With GLLB-SC, we obtain for Ca3NSb (Pm-3m) a hole effective mass (harmonic mean over directions) of 0.252 m0. With DFT (PBEsol), we obtain for NbVMoO$_8$ (Cm, #8) a hole effective mass (harmonic mean over directions) of 2.117 m0. With PBE+D3(BJ), we obtain for ZrSn$_4$S$_8$Se$_2$ (P3m1, #156) ((0001) biaxial strain, ε = +1.5%) (remark: doubtful) a hole effective mass (harmonic mean over directions) of 0.853 m0. With r2SCAN meta-GGA, we obtain for LuGa$_2$AlO$_6$ (R3, #146) a hole effective mass (harmonic mean over directions) of 2.064 m0. With DFT (PBE), we obtain for tin(IV) nitride (I-43d, #220) (remark: doubtful) a hole effective mass (harmonic mean over directions) of 1.069 m0. With r2SCAN meta-GGA, we obtain for NaAuBr$_2$ (R-3m, #166) (remark: doubtful) a hole effective mass (harmonic mean over directions) of 1.069 m0. Calculations on InGa2PAs2 (Imm2) (-2% biaxial strain in the (001) plane) with rSCAN yield a hole effective mass (harmonic mean over directions) of 0.133 m0. With DFT (PBE), we obtain for Na$_2$CoHfO$_4$ (C2/m, #12) a hole effective mass (harmonic mean over directions) of 3.486 m0 and a maximum spin magnetic moment on a single atom of 2.560 μ_B. Calculations on HfSi$_4$C$_5$ (I-4, #82) with GFN1-xTB (tight binding) (remark: doubtful) yield a hole effective mass (harmonic mean over directions) of 5.906 m0. Calculations on GeSi$_2$N$_4$ (Pm, #6) with GFN1-xTB (tight binding) yield a hole effective mass (harmonic mean over directions) of 1.974 m0. Calculations on AuInO$_3$ (C2/c, #15) ((010) biaxial strain, ε = -3%) with DFT (PBE) (remark: doubtful) yield a hole effective mass (harmonic mean over directions) of 1.165 m0. Calculations on ordered YAl$_{0.5}$In$_{0.5}$N$_2$ (Cm, #8) with DFT-LDA yield a hole effective mass (harmonic mean over directions) of 0.649 m0. With AM05, we obtain for NaBiSeTe (P3m1) a hole effective mass (harmonic mean over directions) of 0.335 m0. Calculations on AlF3 (Pm-3m) (+1% biaxial strain in the (001) plane) with DFT-LDA (remark: doubtful) yield a hole effective mass (harmonic mean over directions) of 2.204 m0. With r2SCAN meta-GGA, we obtain for ordered Hg$_{0.5}$Zn$_{0.5}$S (P6$_3$mc, #186) a hole effective mass (harmonic mean over directions) of 0.292 m0. With DFT (PBE), we obtain for ordered Pb$_2$ZnSe$_{0.5}$Te$_{2.5}$ (Pm, #6) ((010) biaxial strain, ε$_∥$ = -2.4%, ε$_⊥$ = 0) (remark: doubtful) a hole effective mass (harmonic mean over directions) of 0.279 m0. With DFT (PBEsol), we obtain for matlockite-type yttrium oxide chloride ((001) biaxial strain, ε = +3%) a hole effective mass (harmonic mean over directions) of 1.022 m0, an energy relative to the unstrained structure of 11.27 meV atom⁻¹ and an average in-plane normal stress (+ tensile, − compressive) of 3.634 GPa. With r2SCAN+rVV10, we obtain for ordered Ti$_{0.75}$Zr$_{0.25}$O$_2$ (Pmm2, #25) a hole effective mass (harmonic mean over directions) of 1.483 m0. With DFT (PBE), we obtain for HfSi$_2$O$_6$ (C222, #21) (+5.4% [100]/[010] shear strain) (remark: doubtful) a hole effective mass (harmonic mean over directions) of 2.250 m0. With PBE+D3(BJ), we obtain for SrPbSbI (Pmm2, #25) (at the lattice parameters of SrPbAsI) a hole effective mass (harmonic mean over directions) of 0.650 m0. With DFT (PBEsol), we obtain for In$_2$GaP$_3$ (P3m1, #156) ((0001) biaxial strain, ε$_∥$ = +1.5%, ε$_⊥$ = 0) a hole effective mass (harmonic mean over directions) of 0.135 m0, an energy relative to the unstrained structure of 5.236 meV atom⁻¹ and an average in-plane normal stress (+ tensile, − compressive) of 2.366 GPa. With r2SCAN+rVV10, we obtain for boron nitride (P-6m2, #187) (remark: doubtful) a hole effective mass (harmonic mean over directions) of 0.930 m0. With r2SCAN meta-GGA, we obtain for ordered In$_{0.5}$Al$_{0.5}$N (Cm, #8) (+3.6% [010] uniaxial strain, lateral dimensions fixed) a hole effective mass (harmonic mean over directions) of 0.486 m0, an energy relative to the unstrained structure of 14.07 meV atom⁻¹ and a uniaxial stress σ (positive in tension) of 9.682 GPa. Calculations on Sc2AsPO8 (I-4m2) (+1.5% biaxial strain in the (001) plane, other dimensions held) with DFT (PBEsol) yield a hole effective mass (harmonic mean over directions) of 2.943 m0, an energy relative to the unstrained structure of 4.283 meV atom⁻¹ and an average in-plane normal stress (+ tensile, − compressive) of 4.232 GPa.